Computed values

According to r2SCAN+rVV10//rev-vdW-DF2, the reaction AlH3(N(CH3)3)* → AlH2(N(CH3)3)* + H* on Al/Sc-terminated Al3Sc(111) precovered with 6.9 Cl per nm² (slab area 1.16 × 10⁻¹⁴ cm² per cell) (remark: the same calculation in rev-vdW-DF2 missed its lab check on clean surfaces' barriers) has a transition-state energy relative to the gas-phase reactant of -1.13 eV.